Computed values

crystal, space group, method, remark, result
MnTiN, P4/mmm, r2SCAN, the magnetic order is undecided, largest atomic moment 3.71 μB; magnetisation 0.00 T; size of the spin polarisation at Fermi level 0.00 %; lead of parallel spins over the best other order -106 meV per magnetic atom
Br12Cl12Cs7KMn4Tl4, "Cm, No. 8", r2SCAN+rVV10, -, net magnetic moment 0.00 μB/atom
PtS2Sn, "Pmn21, No. 31", r2SCAN+rVV10, -, volume 19.2 Å³/atom
IrWO6, R-3, r2SCAN+U, -, net magnetic moment 0.00 μB/atom